Calculated properties

Compound  System  Method  Remark  (+4/+3) charge transition level above the a-InGa3Zn2O8 VBM [eV]
C on O's site with added H near the interface of amorphous Al2O3 on amorphous InGa3Zn2O8  1.8 Å into the amorphous InGa3Zn2O8 from interface 1  HISS  one site in one model; a metastable level in HSE06; the glass itself may hold the carrier; the passivant doesn't stay bonded at the defect; includes a wider rearrangement of the stack; an unsure charge correction; its depth differs with its charge; the same calculation in HSE06 missed its lab check  2.84